Computed values

Task: estimate the LDA result for the neutral Ba vacancy in barium hafnium niobium oxide Ba2HfNbO6 in P4/mmm, no. 123 (30-site supercell).
Answer: near-Fermi-level density of states (DOS, window half-width ≈ 0.4 eV) 0.092 states/eV per atom

Q: What does PBE give for the (101) surface of ScV4N5 in P4/mmm (8.5 Å film) (remark: doubtful: the cells may differ in a second way, such as a distortion that only some of them made, so their differences needn't come from the stated change)?
A: The near-Fermi-level density of states (DOS, window half-width ≈ 0.2 eV) is 0.628 states/eV per atom.

Task: estimate the PBE result for ordered In0.5Ga1.5O3 in R3, no. 146.
Answer: a 5.189 Å, length of lattice vector c 13.87 Å, theoretical density 6.469 g/cm3, avg. NN distance r_NN 1.975 Å and mean interatomic distance between gallium and its 6 nearest neighbouring atoms 2.041 Å

Q: What does PBE give for LaNi2Pt3 intermetallic in Cmmm, no. 65?
A: The mean interatomic distance between platinum and its 6 nearest neighbouring atoms is 2.652 Å.

Task: estimate the HSE06 result for ordered LaI1.5Br1.5 in P3, no. 143.
Answer: calculated width of the largest electronic gap close to E_F 3.664 eV and calculated electronic gap between occupied and empty levels 3.664 eV

Task: estimate the PBEsol result for MgCoGeO4 in Imma, no. 74.
Answer: largest local magnetic moment (spin contribution) 2.306 μB

Task: estimate the PBE+D3(BJ) result for a neutral Ga vacancy (site 2 of 4) in Ga4TeSeS2 in P3m1 (32-atom cell).
Answer: average outward relaxation of the first-neighbor shell around the defect 0.011 Å and maximum host-atom displacement Δr_max 0.398 Å

Task: estimate the PET-OMAD-S (machine-learned potential) result for Mg3ZnSi4N8 in P1, no. 1.
Answer: incompressibility 177 GPa

Q: What does r2SCAN give for the neutral La vacancy in La2Pd5Au5 intermetallic in P-3m1, no. 164 (36-site supercell)?
A: The near-Fermi-level density of states (DOS, window half-width ≈ 0.4 eV) is 0.391 states/eV per atom.

Q: What does AM05 give for a neutral H interstitial in thorium boride ThB6 in Pm-3m, no. 221 (28-site supercell)?
A: The near-Fermi-level density of states (DOS, window half-width ≈ 0.4 eV) is 0.222 states/eV per atom.

Task: estimate the rigid-ion Morse (force field) result for the scandium aluminum oxide ScAlO3 in R3c, no. 161.
Answer: incompressibility 211 GPa
Measurements on ScAlO3 (orthorhombic perovskite, Pnma) find a bulk modulus of 232 GPa (298 K).

Q: What does PBE give for a (110)-oriented surface of C1b MnPtSb (film 11.0 angstroms in thickness)?
A: The electron work function is 4.6 eV.

Task: estimate the PBEsol result for the titanium niobium nitride TiNbN2 in P4/mmm, no. 123.
Answer: near-Fermi-level density of states (DOS, window half-width ≈ 0.4 eV) 0.444 states/eV per atom

Task: estimate the PBE+D3 result for the cesium lead bromide CsPbBr3 in I4/mcm, no. 140 (remark: doubtful: it includes the strain energy of another functional's geometry).
Answer: formation energy -1.7 eV per atom

Task: estimate the r2SCAN result for K4SnSiO6 in P21/m (remark: doubtful).
Answer: V/N 16 Å³ per atom

Q: What does PBEsol give for Ga-site Ge (site 1 of 2) in yttrium scandium gallium nitride YScGaN3 in P3m1, no. 156 (16.7% Ge doping)?
A: The a is 3.217 Å, the length of lattice vector c is 15.43 Å, the mean distance between the dopant and its 6 nearest neighbours is 2.131 Å and the ΔV/V (per-atom volumes) is -0.433 %.

Q: What does r2SCAN give for a (100)-oriented surface of magnesium cadmium oxide Mg5CdO6 in C2/m, no. 12 (film 4.6 angstroms in thickness)?
A: The electron affinity (EA) is 3.5 eV.

Task: estimate the PBEsol result for InGaNAs in P3m1, no. 156.
Answer: a 3.623 Å and length of lattice vector c 6.577 Å

Q: What does WC give for a (110)-oriented surface of Fe5Co4Ni intermetallic in P4/mmm, no. 123 (film 7.9 angstroms in thickness)?
A: The net magnetic moment μ is 2.2 μB per atom.

Task: estimate the PBEsol result for ZrSnSe4 in Imma.
Answer: near-Fermi-level density of states (DOS, window half-width ≈ 0.4 eV) 0.290 states/eV per atom

Task: estimate the HSE06 result for the (11-20) surface of MgZnO2 in P3m1 (8.2 Å film).
Answer: valence band maximum below the vacuum level 6.9 eV

Q: What does GLLB-SC give for the (100) surface of Li3AgCl3Br in I4mm (5.2 Å film)?
A: The calculated E_g is 5.9 eV.

Task: estimate the PBE result for a neutral Ni-on-Mn antisite in L12 MnNi3 in Pm-3m (32-atom cell, Ni-rich).
Answer: defect formation energy 0.3 eV

Task: estimate the BKS (force field) result for a (100)-oriented surface of stishovite (SiO2) in P42/mnm, no. 136 (film 8.5 angstroms in thickness).
Answer: specific surface energy 3.0 J/m^2
Experimentally, SiO2 (phase not stated) has a mean surface energy of 0.2577 J/m² (powder, filler surface in air, sum of dispersion and polar components, gravimetric wetting measurement).